Computed values

compound  symmetry  system  theory  remark  result
Ag3Ti3CrO8  R-3m  -  PBE+U  -  lattice constant a 5.946 Å; lattice constant c 21.59 Å
cubic lithium sulphide  -  under biaxial strain of +3.6% in the (110) plane  GW (G0W0@LDA)  -  calculated band gap 5.0 eV
RuNiAl4  R-3m  -  PBE  -  formation energy -0.4 eV/atom
In2SbCl  -  2D form  PBEsol  -  lattice constant a 4.859 Å; mean distance to the nearest neighbour 2.828 Å; height between the outermost atoms 3.592 Å
Pb2SbVO6  P4/mmm  -  PET-OMat-S (machine-learned potential)  -  lowest optical phonon at the zone centre (negative if imaginary) -73.15 cm⁻¹
ordered MnZr0.5Ti0.5O3  R3  under biaxial strain of +2.4% in the (0001) plane  LDA+U  not the ground state  largest spin moment on one atom 4.592 μB
IrCo5  Amm2  under biaxial strain of +1% in the (100) plane  PBE  -  density of states within about 0.2 eV of the Fermi level 1.100 states/eV per atom; spin polarisation near the Fermi level -26.73 %; largest spin moment on one atom 1.768 μB; energy relative to the unstrained cell 3.134 meV/atom; mean in-plane stress, positive in tension 4.403 GPa
LaLuAl2O6  I-42m  [110] axis strained uniaxially by -2%  r2SCAN+rVV10  -  hole mass (harmonic mean over directions) 1.077 m_e
CuSnO2  P4mm  -  PBE+D3(BJ)  -  elastic constant C13 27.22 GPa; elastic constant C33 14.30 GPa; elastic constant C44 3.90 GPa; Poisson's ratio (Hill average) 0.318
Ag2ZnIn2S5  P3m1  -  optB88-vdW  -  density of states within about 0.4 eV of the Fermi level 0.339 states/eV per atom
MgB2I8  P-3m1  -  r²SCAN  doubtful: it includes the strain energy of another functional's geometry  formation energy -0.3 eV/atom
CoPtAl2  P4/mmm  -  SCAN  -  density of states within about 0.2 eV of the Fermi level 0.298 states/eV per atom; mean Fermi velocity 7.513 10⁵ m/s; spin polarisation near the Fermi level 12.79 %; largest spin moment on one atom 1.033 μB
ordered Ge0.125Si0.875C  P3m1  -  MACE-MPA-0 (machine-learned potential)  -  lowest optical phonon at the zone centre (negative if imaginary) 88.62 cm⁻¹
InAlPBi  Pm  -  LDA  without LO-TO splitting  highest zone-center phonon 364 cm-1
TaZrN2  P-6  -  TPSS  doubtful: it includes the strain energy of another functional's geometry  formation energy -1.4 eV/atom
Sc4In3N7  R-3m  under biaxial strain of -1% in the (0001) plane  PBE  -  volume 12 Å³/atom